Calculated properties

r2SCAN+rVV10 with dielectric-dependent hybrid r2SCAN band edges run on cubic GaAs (110) on a tetragonal Ga2AsP (112) [zincblende (110)] substrate, coincidence cell 2 (remark: not checked against measurements) finished: valence offset (film less substrate) = 0.22 eV, conduction offset (film less substrate) = -0.28 eV
r2SCAN+rVV10 with dielectric-dependent hybrid r2SCAN band edges run on F-43m InP(110) on I-42d AgInSe2(110) (remark: not checked against measurements) finished: valence offset (film less substrate) = 0.03 eV, conduction offset (film less substrate) = 0.53 eV